Computed values

crystal  space group  method  result  experiment
SrNiSi2O6  C2/c  r2SCANh  electronic band gap (r2SCANh hybrid meta-GGA) 5.12 eV; E_g,dir − E_g (r2SCANh) 0.00 eV  -
Mn2(CO3)(SeO3)  Pmn21, orthorhombic  r2SCANh  electronic band gap (r2SCANh hybrid meta-GGA) 4.89 eV; E_g,dir − E_g (r2SCANh) 0.00 eV  -
MnTiI4  P-3m1, trigonal  r2SCANh  electronic band gap (r2SCANh hybrid meta-GGA) 1.99 eV; E_g,dir − E_g (r2SCANh) 0.10 eV  -
PdCrCl6  C2  r2SCANh  electronic band gap (r2SCANh hybrid meta-GGA) 1.37 eV; E_g,dir − E_g (r2SCANh) 0.03 eV  -
FeCrRh2O6  R3, rhombohedral  r2SCANh  electronic band gap (r2SCANh hybrid meta-GGA) 2.02 eV; E_g,dir − E_g (r2SCANh) 0.14 eV  -
FeB2O4  P-1  r2SCANh  electronic band gap (r2SCANh hybrid meta-GGA) 2.81 eV; E_g,dir − E_g (r2SCANh) 0.03 eV  -
cobalt orthosilicate (Co2SiO4)  Pmn21, orthorhombic  r2SCANh  electronic band gap (r2SCANh hybrid meta-GGA) 3.54 eV; E_g,dir − E_g (r2SCANh) 0.00 eV  -
KCrP2S7  C2, monoclinic  r2SCANh  electronic band gap (r2SCANh hybrid meta-GGA) 2.91 eV; E_g,dir − E_g (r2SCANh) 0.05 eV  -
2H-barium manganite  P63/mmc, hexagonal  r2SCANh  electronic band gap (r2SCANh hybrid meta-GGA) 3.61 eV; E_g,dir − E_g (r2SCANh) 0.00 eV  -
Li2FeO3  Cc, monoclinic  r2SCANh  electronic band gap (r2SCANh hybrid meta-GGA) 1.36 eV; E_g,dir − E_g (r2SCANh) 0.03 eV  -
K2Pd3Se4  Fmmm, orthorhombic  r2SCANh  electronic band gap (r2SCANh hybrid meta-GGA) 1.42 eV  -
Cs2MgCrCl6  C2/m  r2SCANh  electronic band gap (r2SCANh hybrid meta-GGA) 2.50 eV; E_g,dir − E_g (r2SCANh) 0.02 eV  -
Na2TcI6  R-3, rhombohedral  r2SCANh  electronic band gap (r2SCANh hybrid meta-GGA) 1.90 eV; E_g,dir − E_g (r2SCANh) 0.00 eV  -
manganese(III) oxide (Mn2O3)  C2/c, monoclinic  r2SCANh  electronic band gap (r2SCANh hybrid meta-GGA) 1.83 eV; E_g,dir − E_g (r2SCANh) 0.10 eV  Mn2O3 (ζ, perovskite, P-1): band gap = 0.45 eV (direct)
MnRuBr5  C2/m  r2SCANh  electronic band gap (r2SCANh hybrid meta-GGA) 1.31 eV; E_g,dir − E_g (r2SCANh) 0.07 eV  -
NiFeO(PO4)  C2/c, monoclinic  r2SCANh  electronic band gap (r2SCANh hybrid meta-GGA) 2.51 eV; E_g,dir − E_g (r2SCANh) 0.00 eV  -
CsFeO2  I-42d  r2SCANh  electronic band gap (r2SCANh hybrid meta-GGA) 4.23 eV  -
LaCrS3  Pnma, orthorhombic  r2SCANh  electronic band gap (r2SCANh hybrid meta-GGA) 1.16 eV; E_g,dir − E_g (r2SCANh) 0.00 eV  -
Rb4Cr3Cl10  P-1, triclinic  r2SCANh  electronic band gap (r2SCANh hybrid meta-GGA) 3.10 eV; E_g,dir − E_g (r2SCANh) 0.00 eV  -
V2O3F  Amm2, orthorhombic  r2SCANh  electronic band gap (r2SCANh hybrid meta-GGA) 1.16 eV  -
SrLa3ZnNiO8  Cm, monoclinic  r2SCANh  electronic band gap (r2SCANh hybrid meta-GGA) 2.29 eV; E_g,dir − E_g (r2SCANh) 0.00 eV  -
Ca5V4O9  I4/mmm, tetragonal  r2SCANh  electronic band gap (r2SCANh hybrid meta-GGA) 3.07 eV  -